Calculated properties

- MoWBC2 in Imm2, 1 + 1 superlattice: PET-MAD-S 1.6 (machine-learned potential) formation energy 0.25 eV per atom
- CsKV2N4 in F-43m: HSE06 hybrid DFT average volume per atom 17.4 Å^3/atom
- PtZnO2 in R-3m: MACE-MPA-0 (machine-learned potential) B_0 127 GPa
- Y10CP in R-3m, 1 + 1 superlattice: DFT (PBEsol) average volume per atom 28.0 Å^3/atom